Computed values

With DFT (r2SCAN), we obtain for a free-standing [100] nanowire (d = 0.58 nm) of HfSi2 (Cmcm, no. 63) (6 atoms per repeat, as Hf2Si4, in a competing spin state with moments of up to 0.15 μB that sum to 0.36 μB) (remark: not checked against measurements; magnetic here, unlike the bulk, perhaps spuriously; another spin state competes) a specific ballistic conductance Gb/A along the wire axis at T = 300 K of 0.441 ×10¹⁵ S/m².